Computed values

We ran LAK on r2SCAN geometries on an O atom (neighbours Zn at 1.94 Å (which has 4 O), Zn at 1.95 Å (4 O), Zn at 2.02 Å (4 O), In at 2.30 Å (4 O); 3.5 Å from the defect) at an O vacancy (charge +1; the missing O was bonded to 1 In and 3 Zn; nearest metals In at 2.2 Å, Zn at 2.4 Å, Zn at 2.5 Å, Zn at 2.6 Å and Zn at 3.3 Å) in amorphous In-Zn mixed oxide with a molar In-to-Zn ratio of 1:2 (remark: a learned potential made the glass; the structure isn't a minimum in HSE06; it may ionize in a larger cell; this form is never the stable one in HSE06) and found that its s-projected atomic spin population (PAW sphere) is 0.007 electrons and its np↑ − np↓ within the atomic PAW sphere is 0.067 electrons.